Simulation summary

dissociation of adsorbed NO into N and O adatoms on Si-terminated PtSi(011) (lattice constants b < a < c) | RPBE//rev-vdW-DF2 (remark: not checked against measurements; the surface itself rearranges) | reaction energy (each species adsorbed separately): -1.65 eV
Ru(PF3)* decomposition to Ru* + PF3* on Ru(0001) in the presence of 9.8 preadsorbed O per nm², 1.02 nm² cell | optB88-vdW//rev-vdW-DF2 (remark: this method puts whole depositions too far uphill; the layer rearranges into a higher form than its reference, and a lower one may exist) | reaction energy (each species adsorbed separately): 0.12 eV
pristine W(110), reaction C4H10O3P* + H2O → BuPO3H2 + OH* at a full inhibitor layer of butylphosphonic acid (bound by BuPO3H2 → PC4H10O3* + ½ H2; 5.4 per nm²), 1.48 nm² cell | RPBE//r²SCAN+rVV10 (remark: r2SCAN+rVV10 missed its lab check on layers' densities and losses; other bonds change too) | reaction energy (from the separated reactants to the adsorbed products): 1.94 eV | reaction energy (from the separated reactants to the separated products): -0.90 eV | desorption energy of the gaseous product: -2.84 eV
amorphous SiO2 film surface with an areal OH density of 4.1/nm², reaction [C4H10O3P]* + Mo(CO)6 → [C4H10O3P]Mo(CO)5* + CO at a full inhibitor layer of butylphosphonic acid (bound by BuPO3H2 + OH* → PC4H10O3* + H2O; 3.4 per nm²), less one molecule per cell,, 1.45 nm² cell | optB88-vdW//r²SCAN+rVV10 (remark: not checked against measurements; one patch of a glass that a learned potential made; the separated products may be too high; the slab has a lower form) | reaction energy (from the separated reactants to the separated products): -0.18 eV
the reaction Al(N(CH3)2)3* → Al(N(CH3)2)2* + N(CH3)2* on Al-terminated γ-TiAl(110) | RPBE//rev-vdW-DF2 (remark: this method puts whole depositions too far uphill) | reaction energy (each species adsorbed separately): -0.44 eV
the reaction AlClI3* → AlClI2* + I* on Al/Rh-terminated RhAl(110) | rev-vdW-DF2 (remark: this method puts whole depositions too far uphill; a pose with a barely broken bond is lower) | reaction energy (each species adsorbed separately): -0.72 eV
amorphous Si3N4 with 4.3 NH2 and 4.3 NH per nm², reaction [C11H19O2]* + Ru(tmm)(CO)3 → [C11H19O2]Ru(tmm)(CO)2* + CO (Ru(tmm)(CO)3 = tricarbonyl(trimethylenemethane)ruthenium) at a full inhibitor layer of 2,2,6,6-tetramethyl-3,5-heptanedione (enol) (bound by Hthd + NH2* → C11H19O2* + NH3; 1.7 per nm²), 1.16 nm² cell | rev-vdW-DF2//r²SCAN+rVV10 (remark: not checked against measurements; its edge-sharing tetrahedra may be unusually reactive; one patch of a glass that a learned potential made; the slab has a lower form) | reaction energy (from the separated reactants to the adsorbed products): 1.68 eV | reaction energy (from the separated reactants to the separated products): 1.68 eV
dissociation of adsorbed BO into adsorbed B and O on the Ru/Si-terminated (110) surface of CsCl-type RuSi | optB88-vdW//rev-vdW-DF2 (remark: not checked against measurements) | reaction energy (each species adsorbed separately): 1.31 eV
surface step CH3OH* + F* → CH3O* + HF* on an Mo(110) slab carrying 10.7 preadsorbed F atoms per nm², 1.12 nm² cell | optB88-vdW//rev-vdW-DF2 (remark: not checked against measurements; the layer rearranges into a lower form than its reference; the layer rearranges into a higher form than its reference, and a lower one may exist; an adsorbed state may be short-lived; the layer has a lower arrangement that the search missed) | reaction energy (each species adsorbed separately): -0.05 eV
amorphous HfO2 film surface with an areal OH density of 6.7/nm², reaction nPrCOOH → C4H7O2* + H* (by O-H scission; nPrCOOH = butanoic acid), 1.19 nm² cell | HSE06-D3(BJ)//r²SCAN+rVV10 (remark: not checked against measurements; one patch of a glass that a learned potential made; other bonds change too) | reaction energy (from the separated reactants to the adsorbed products): -1.66 eV
bare TiN(100) slab, reaction WF6 → WF6* (between the inhibitors) at a full inhibitor layer of acetylacetone (enol) (bound by Hacac → C5H7O2* + ½ H2; 3.4 per nm²), less one molecule per cell,, 1.78 nm² cell | optB88-vdW//r²SCAN+rVV10 (remark: not checked against measurements) | reaction energy (from the separated reactants to the adsorbed products): -2.11 eV
amorphous Al2O3 film surface with an areal OH density of 7.2/nm², reaction [CH3S]* + MoCl5 → Cl* + [CH3S]MoCl4 at a full inhibitor layer of methanethiol (bound by MeSH + OH* → CH3S* + H2O; 4.5 per nm²), 1.11 nm² cell | rev-vdW-DF2//r²SCAN+rVV10 (remark: not checked against measurements; one patch of a glass that a learned potential made; the slab has a lower form) | reaction energy (from the separated reactants to the separated products): -0.85 eV
reaction MoBr4* + H* → MoBr3* + HBr* on Si-terminated Mo3Si(110) | RPBE//rev-vdW-DF2 (remark: this method puts whole depositions too far uphill) | reaction energy (each species adsorbed separately): 0.37 eV
step with initial state cyclo[CCCHCHCHCH]* and final state CCHCHCHCHC* on Rh (111) | rev-vdW-DF2 (remark: not checked against measurements) | reaction energy (each species adsorbed separately): -0.56 eV
the reaction Mo(NH)(CO)3* → Mo(CO)3* + NH* on Mo/N-terminated β-Mo2N(001) | RPBE//rev-vdW-DF2 (remark: this method puts whole depositions too far uphill) | reaction energy (each species adsorbed separately): 0.40 eV
Cl-transfer step from adsorbed SiHCl to the Cu(111) surface, SiHCl* → SiH* + Cl* | rev-vdW-DF2 (remark: not checked against measurements) | reaction energy (each species adsorbed separately): -0.07 eV
unpassivated Si(100) p(2×2) surface with buckled dimers, reaction HfCl4 → HfCl3* + Cl* (dissociative adsorption), 1.18 nm² cell | r²SCAN+rVV10 (remark: not checked against measurements) | reaction energy (from the separated reactants to the product): -1.64 eV | reaction energy (from the separated reactants to the product, at the best site found): -1.70 eV
H-transfer step from adsorbed CH2 to the Pt(111) surface, CH2* → CH* + H* | r²SCAN+rVV10//rev-vdW-DF2 (remark: not checked against measurements) | reaction energy (each species adsorbed separately): -0.77 eV
dissociation of adsorbed cyclo[CCCH2CCHCHCHCH] into cyclo[CCCH2CCCHCHCH]* and H* on Al/Ir-terminated IrAl(110) | optB88-vdW//rev-vdW-DF2 (remark: not checked against measurements) | reaction energy (each species adsorbed separately): -0.44 eV
SiI4* → SiI3* + I* on the Si-terminated NiSi2(111) surface | rev-vdW-DF2 (remark: not checked against measurements; an adsorbate has partly split) | reaction energy (each species adsorbed separately): -1.18 eV
the reaction C2H5* → C2H4* + H* on Al-terminated RuAl(100) precovered with 9.3 Al per nm², 1.07 nm² cell | r²SCAN+rVV10//rev-vdW-DF2 (remark: not checked against measurements) | reaction energy (each species adsorbed separately): 0.34 eV
H-transfer step from adsorbed CH3C(O)CHCHCHCH to the Ir(211) surface, CH3C(O)CHCHCHCH* → CH2C(O)CHCHCHCH* + H* | optB88-vdW//rev-vdW-DF2 (remark: not checked against measurements) | reaction energy (each species adsorbed separately): -0.61 eV
fluorinated bixbyite In2O3(111), with 3.4 F per nm², ligand transfer F* + Sn(acac)2 → acac* + SnF(acac), which hands acac to a top In atom (originally bonded to 3 O and 3 F), 1.78 nm² cell | HSE06-D3(BJ)//r²SCAN+rVV10 (remark: not checked against measurements; the product has a lower form) | reaction energy (from the separated reactants to the separated products): -0.20 eV | desorption energy of the gaseous product: 1.92 eV
otherwise hydrogen-terminated 4H-SiC(0001) surface with steps one bilayer high, reaction SiCl2(g) → SiCl2* (addition to dangling bonds; the Si atom bridges the two sites) at an atom of a step's edge and a top atom bonded to it (bare C and bare Si), 2.62 nm² cell | ωB97M-V//r²SCAN+rVV10 (remark: not checked against measurements) | reaction energy (from the separated reactants to the product): -2.11 eV
hydroxylated monoclinic ZrO2(-111) with 4.5 bridging OH nm⁻², reaction [C4H9O]* + Ru(tmm)(CO)3 → [C4H9O]Ru(tmm)(CO)2* + CO (Ru(tmm)(CO)3 = tricarbonyl(trimethylenemethane)ruthenium) at a full inhibitor layer of butanal (bound by butanal + H* → C4H9O*; 3.0 per nm²), 1.33 nm² cell | HSE06-D3(BJ)//r²SCAN+rVV10 (remark: not checked against measurements; the separated products may be too high) | reaction energy (from the separated reactants to the separated products): 1.42 eV
the reaction Al(CH3CH(CH2)CH3)2(Me-amd)* → Al(CH3CH(CH2)CH3)2* + Me-amd* on Al/Co-terminated CoAl(110), Me-amd: N,N'-dimethylacetamidinate | rev-vdW-DF2 (remark: this method puts whole depositions too far uphill; the program warned about an electronic state) | reaction energy (each species adsorbed separately): -0.34 eV
CH3CHCH2(ads) → CH3CHCH(ads) + H(ads) on hexagonal MoSi2(10-11) (Si termination) | r²SCAN+rVV10//rev-vdW-DF2 (remark: not checked against measurements) | reaction energy (each species adsorbed separately): 0.09 eV